DFT results

With DD-RSH-CAM, we obtain for the Mn$_\text{i}$ defect in α-Bi$_2$Te$_3$ (remark: this charge state isn't settled) a nearest-neighbour Mn–Te distance, charge state +2 of 2.92 Å.